Simulation summary

formula	symmetry	system	theory	remark	formation energy [eV]
monoclinic GeSi2N4	P21/m	neutral vacancy on the Si sublattice (site 2 of 2), relative to the pure elements, supercell of 28 atoms	PBE	doubtful: it includes the strain energy of another functional's geometry	11.3
orthorhombic VTi3Si4	Pmmm	neutral Si-on-vanadium antisite defect, relative to the pure elements, supercell of 32 atoms	LDA	doubtful: it includes the strain energy of another functional's geometry	0.8
monoclinic MgSiO3	C2/m	neutral interstitial F, relative to the pure elements, supercell of 30 atoms	PBEsol	-	1.3
orthorhombic CdHgSSe	Pmm2	neutral Se-on-Hg antisite defect, relative to the pure elements, supercell of 32 atoms	r2SCAN	doubtful: it includes the strain energy of another functional's geometry	1.9
orthorhombic Al4PAs3	Pmm2	neutral As-on-Al antisite defect (next to 2 As and 2 P), relative to the pure elements, supercell of 32 atoms	PET-OMat-S (machine-learned potential)	-	2.3
monoclinic TiWAl6	C2/m	neutral vacancy on the Al sublattice (next to 8 Al, 3 Ti and 1 W), relative to the pure elements, supercell of 24 atoms	PBE	-	2.1
hexagonal HfZrN2	P-6m2	neutral interstitial O, relative to the pure elements, supercell of 36 atoms	MACE-MPA-0 (machine-learned potential)	-	-0.9
orthorhombic Zr4CrN5	Immm	neutral vacancy on the Zr sublattice (site 1 of 2), relative to the pure elements, supercell of 30 atoms	r2SCAN	doubtful: it includes the strain energy of another functional's geometry	2.3
trigonal Ga3AsSb2	P3m1	neutral vacancy on the As sublattice, relative to the pure elements, supercell of 24 atoms	PBE	-	2.4
rhombohedral TiHfCN	R-3m	neutral C interstitial, relative to the pure elements, supercell of 32 atoms	PBEsol	-	4.9
hexagonal LiAg3	P63/mmc	neutral Ag interstitial, Ag-rich chemical potentials, 24 atoms per supercell, biaxial ε∥ = +3% in (0001)	PBEsol	-	1.4
orthorhombic NiSb2	Pnnm	neutral vacancy on the Ni sublattice, nickel-rich, 24 atoms/cell	PBEsol	-	1.6
In2ScAlO6	P-6m2	neutral Sc vacancy, 40-atom cell, from the pure elements	PBEsol	-	13.4
trigonal MgZnO2	P3m1	neutral vacancy on the Zn sublattice (site 1 of 3), relative to the pure elements, supercell of 36 atoms	SevenNet-0 (machine-learned potential)	-	5.5
trigonal TaNbCN	P3	neutral vacancy on the Nb sublattice (3-fold site), relative to the pure elements, supercell of 36 atoms	PBE	-	4.3
monoclinic La5YO9	Cm	neutral interstitial Li, relative to the pure elements, supercell of 30 atoms	PBE	doubtful: it includes the strain energy of another functional's geometry	2.1
orthorhombic Ru11Rh	Amm2	neutral vacancy on the Ru sublattice (site 7 of 8), ruthenium-rich, 36 atoms/cell	PBEsol	-	3.0
trigonal InGa2N3	P3m1	neutral vacancy on the N sublattice (site 3 of 6), relative to the pure elements, supercell of 36 atoms	PBE	-	2.5
TaSi3C2Ge2	Pm	neutral Cu interstitial, 32-atom cell, from the pure elements	r2SCAN	doubtful: it includes the strain energy of another functional's geometry	-0.1
cubic Al3InSb4	P-43m	neutral Al-on-Sb antisite defect, relative to the pure elements, supercell of 32 atoms	r2SCAN	doubtful: it includes the strain energy of another functional's geometry	2.4
monoclinic Cu3TeS3Cl	Cm	neutral vacancy on the Cu sublattice (site 1 of 2), in-plane strain: +0.5% biaxial, plane: (11-20), cell size: 32 atoms, μi = μi(pure element)	optB88-vdW	doubtful: it includes the strain energy of another functional's geometry	0.5
trigonal Pt3TeSe5	P3m1	neutral Se-on-Te antisite defect, relative to the pure elements, supercell of 36 atoms	r2SCAN+D3(BJ)	-	-0.2
orthorhombic Ti4PtAl7	Pmmm	neutral vacancy on the Al sublattice (site 2 of 5), relative to the pure elements, supercell of 24 atoms	PBE	-	2.1
monoclinic Ga4Al3Sb7	Cm	neutral vacancy on the Sb sublattice (site 4 of 7), relative to the pure elements, supercell of 42 atoms	r2SCAN	doubtful: it includes the strain energy of another functional's geometry	3.3
orthorhombic PtNiSi2	Pmn21	neutral vacancy on the Pt sublattice, relative to the pure elements, supercell of 32 atoms	SevenNet-0 (machine-learned potential)	-	1.9
orthorhombic Ta2CuAl	Pmmm	neutral Ta-on-Cu antisite defect, relative to the pure elements, supercell of 32 atoms	PBEsol	-	0.2
SnSSe	-	neutral Se vacancy in a sheet, 36-atom cell, from the pure elements	r2SCAN	doubtful: it includes the strain energy of another functional's geometry	2.2
hexagonal HfNbCN	P-6m2	neutral vacancy on the Hf sublattice, relative to the pure elements, supercell of 32 atoms	PET-OMat-S (machine-learned potential)	-	4.7
tetragonal NaFeAs	P4/nmm	neutral vacancy on the Fe sublattice, relative to the pure elements, supercell of 24 atoms	r2SCAN+rVV10	doubtful: it includes the strain energy of another functional's geometry	0.2
triclinic Ge5Si9	P1	neutral vacancy on the Si sublattice (site 6 of 9), germanium-rich, 28 atoms/cell	PBEsol	doubtful: it includes the strain energy of another functional's geometry	3.0
hexagonal TaTiSe4	P-6m2	neutral Ti-on-Ta antisite defect, relative to the pure elements, supercell of 24 atoms	r2SCAN	doubtful: it includes the strain energy of another functional's geometry	-0.7
InAl3O6	R3	neutral In-on-Al antisite (site 1 of 3), 40-atom cell, from the pure elements	SevenNet-l3i5 (machine-learned potential)	-	4.7